{"formula": "Cl2CoO2Sr2", "sg": "I4/mmm", "xc": "HSE06", "formation enthalpy [eV atom⁻¹]": -2.40}
{"formula": "Al2CrZn", "sg": "I-4m2", "xc": "WC", "formation enthalpy [eV atom⁻¹]": -0.08}
{"formula": "CNSi2Zr4", "sg": "P-3m1", "xc": "r2SCAN-L", "formation enthalpy [eV atom⁻¹]": -1.00}
{"formula": "CoNi2PtSi2", "sg": "P4mm", "xc": "SCAN", "remark": "doubtful: it includes the strain energy of another functional's geometry", "formation enthalpy [eV atom⁻¹]": -0.54}